r2SCAN+rVV10 predicts that one Nb atom on free-standing pristine monolayer GaS (where it lands) has a QB(Nb) of 0.64 e, a Hirshfeld magnetic moment of Nb of 3.71 Bohr magnetons, a net spin magnetization of 5 Bohr magnetons and a minimum Nb–S distance of 2.49 Å.

r2SCAN on r2SCAN+rVV10 geometries gives a Nb atom (in Cl2Nb; bonded to 2 Cl, and to 3 Si of the surface) of reacted NbCl5 (split into Cl2Nb (on Si) and 3 × Cl (on Si)) on pristine p(2×2)-reconstructed Si(100) with buckled dimers (surface coverage 0.85 nm⁻²) (remark: other products may be lower) a Bader charge on Nb in the ground state of 1.44 e.

r2SCAN+rVV10 predicts that isolated Nb atom on a suspended pristine 1H-MoSe₂ monolayer (adatom at its binding site) has a QB(Nb) of 0.93 e, a Hirshfeld magnetic moment of Nb of 2.80 Bohr magnetons, a net spin magnetization of 5 Bohr magnetons, a minimum Nb–Se distance of 2.50 Å and a minimum Nb–Mo distance of 3.06 Å.

r²SCAN predicts that an Nb atom dissolved interstitially in amorphous Ta₄N₅ (inserted into the largest voids, then relaxed, average over sites) (remark: a learned potential made the glass) has a Bader charge of Nb at its equilibrium site of 1.47 e, a Bader volume of Nb at rest of 13.2 Å^3, a local moment on the Nb atom at its resting site of 0.0 Bohr magnetons and a minimum interatomic distance to Nb at its resting site of 2.14 Å.